{"formula": "bare molybdenum(110)", "case": "reaction [C6H5N]H* + InCp → [C6H5N]In* + CpH (InCp = (cyclopentadienyl)indium) at a full inhibitor layer of aniline (bound by aniline → C6H6N* + ½ H2; 2.6 per nm²), 1.54 nm² surface unit cell", "xc": "r²SCAN+rVV10", "remark": "an unconfirmed saddle", "Bader charge of the reacting N atom at the transition state [e]": -1.25, "Bader charge of the reacting H atom at the transition state [e]": 0.29, "Bader charge of the reacting In atom at the transition state [e]": 0.66, "Bader charge of the reacting C atom at the transition state [e]": -0.17}
{"formula": "bare ruthenium(0001)", "case": "reaction Ru(tmm)(CO)3 → Ru(tmm)(CO)2* + CO* (Ru(tmm)(CO)3 = tricarbonyl(trimethylenemethane)ruthenium) at a full inhibitor layer of imidazole (bound by imidazole → C3H3N2* + ½ H2; 4.4 per nm²), less one molecule per cell,, 1.57 nm² supercell, gas pressure 10 Pa", "xc": "transition-state theory on optB88-vdW//r²SCAN+rVV10", "remark": "not checked against measurements; from a constrained structure, not a true saddle; the inhibitors move aside, over an unknown barrier; the product can fall back, so it assumes a further step that takes 1 s; the top may be a constrained point on the way into the layer; with estimated vibrations", "log10 of the net rate per site in s⁻¹, ignoring competing reactions (150 °C)": -9.2, "log10 of the net rate per site in s⁻¹, ignoring competing reactions (250 °C)": -10.2, "log10 of the net rate per site in s⁻¹, ignoring competing reactions (350 °C)": -10.8}
{"formula": "H-passivated 4H-SiC(0001) with one H atom per top-layer Si", "case": "reaction Si-H* + Ru(tmm)(CO)3 → Si-Ru(CO)3(tmm·H)* (Ru(tmm)(CO)3 = tricarbonyl(trimethylenemethane)ruthenium), 0.98 nm² surface unit cell", "xc": "r²SCAN+rVV10", "remark": "this method missed its lab check on barriers; on the hexagonally stacked one of this polytype's two terraces", "activation barrier (from the adsorbed state) [eV]": 2.13, "transition-state energy (relative to the separated reactants) [eV]": 1.80}
{"formula": "wurtzite CoO(0001) with 5.7 bridging OH per nm² (a model of cobalt's native oxide), carrying the product of O-H* + Mo(NtBu)2(NMe2)2 → O-Mo(NtBu)2(NMe2)* + HNMe2", "case": "reaction Mo(NtBu)2(NMe2)* + H2 → MoH(NtBu)2* + HNMe2, 1.40 nm² surface unit cell", "xc": "r²SCAN+rVV10", "remark": "the reference surface relaxed to a lower form", "Bader charge of the reacting Co atom at the transition state [e]": 1.29, "Bader charge of the reacting Mo atom at the transition state [e]": 2.27, "Bader charge of the reacting N atom at the transition state [e]": -1.13}
{"formula": "OH-terminated amorphous SiO2 (4.1 OH nm⁻²)", "case": "reaction [C6H5O3P]H* + Ru(EtCp)2 → [C6H5O3P]Ru(EtCp)* + EtCpH (Ru(EtCp)2 = bis(ethylcyclopentadienyl)ruthenium) at a full inhibitor layer of phenylphosphonic acid (bound by PhPO3H2 + OH* → PC6H6O3* + H2O; 3.4 per nm²), less one molecule per cell,, 1.45 nm² supercell, gas pressure 10 Pa", "xc": "transition-state theory on optB88-vdW//r²SCAN+rVV10", "remark": "not checked against measurements; an unconfirmed saddle; one patch of a glass that a learned potential made; the slab has a lower form; with estimated vibrations", "log10 of the rate constant of the reaction from the adsorbed state in s⁻¹ (250 °C)": -11.0}
{"formula": "OH-terminated amorphous HfO2 (6.7 OH nm⁻²)", "case": "reaction O-H* + HfCl4 → O-HfCl3* + HCl at a full inhibitor layer of 1,2,4-triazole (bound by triazole + OH* → C2H2N3* + H2O; 4.2 per nm²), 1.19 nm² supercell, gas pressure 10 Pa", "xc": "transition-state theory on optB88-vdW//r²SCAN+rVV10", "remark": "not checked against measurements; from a constrained structure, not a true saddle; one patch of a glass that a learned potential made; with estimated vibrations", "log10 of the net rate per site in s⁻¹, ignoring competing reactions (150 °C)": -17.2, "log10 of the net rate per site in s⁻¹, ignoring competing reactions (250 °C)": -11.9, "log10 of the net rate per site in s⁻¹, ignoring competing reactions (350 °C)": -10.0}
{"formula": "bare W2N(001) isostructural with tetragonal β-Mo2N", "case": "tetrakis(dimethylamido)hafnium adsorbed, 1.46 nm² surface unit cell", "xc": "transition-state theory on optB88-vdW//r²SCAN+rVV10", "remark": "not checked against measurements; its electronic state is in doubt; the slab has a lower form", "Arrhenius activation energy of molecular desorption (250 °C) [eV]": 4.05, "log10 of the rate constant of molecular desorption in s⁻¹ (150 °C)": -23.7, "log10 of the rate constant of molecular desorption in s⁻¹ (250 °C)": -14.4, "log10 of the rate constant of molecular desorption in s⁻¹ (350 °C)": -8.2, "log10 of the rate constant of molecular desorption in s⁻¹ (450 °C)": -3.7}
{"formula": "bare copper(111)", "case": "reaction Ru(tmm)(CO)3 → Ru(tmm)(CO)2* + CO* (Ru(tmm)(CO)3 = tricarbonyl(trimethylenemethane)ruthenium) at a full inhibitor layer of hexafluoroacetylacetone (enol) (bound by Hhfac → C5HO2F6* + ½ H2; 2.7 per nm²), less one molecule per cell,, 1.48 nm² supercell, gas pressure 10 Pa", "xc": "transition-state theory on rev-vdW-DF2//r²SCAN+rVV10", "remark": "not checked against measurements; the inhibitors move aside, over an unknown barrier; with estimated vibrations", "log10 of the reverse rate constant in s⁻¹ (250 °C)": 5.5, "log10 of the forward rate per site in s⁻¹, ignoring the reverse reaction (250 °C)": -0.2}